## vacant O site near the junction of SiO₂ with the (110) surface of Si, d = 0.9 Å from interface 2 into a-SiO₂, local coordination 2 × Si
r2SCAN results
remark: one site in one model; shallow levels aren't counted
stable charge across the gap of Si: 0.00 e

## vacant O site near the junction of Si₄O₅N₂ with the (001) surface of Si, d = 1.5 Å from interface 1 into a-Si₄O₅N₂, local coordination 2 × Si
TASK results
remark: one site in one model; shallow levels aren't counted
stable charge across the gap of Si: 0.00 e

## Si dangling bond (backed by two Si and one O) with added OH near the interface of HfO2 on Si(001), top interface HfO₂/Si(001), no. 1, 0.5 Å on the Si side
HISS results
remark: one site in one model; shallow levels aren't counted; a lower structure may be missing
stable charge across the gap of Si: 0.00 e